According to r²SCAN ΔSCF on r²SCAN+rVV10 geometries, a surface Ru atom (bonded to 9 Ru, and to O of the adsorbate; 1.2 Å below the adsorbate-free surface's top heavy atom) beside intact adsorbed MeCHO on (2×2)-O/Ru(0001) (0.25 ML, hcp hollow) (surface coverage 0.99 nm⁻²) has an E_B(Ru 3d5/2) (E_F = 0, calibrated to one experimental line) of 279.75 eV, a ruthenium 3d5/2 core-electron binding energy shift (ΔCEBE) from the same level in the substrate of -0.25 eV, an initial-state contribution to the Ru 3d5/2 core-level shift relative to the substrate peak of -0.22 eV and a Ru 3d5/2 final-state shift vs. the substrate line of -0.03 eV.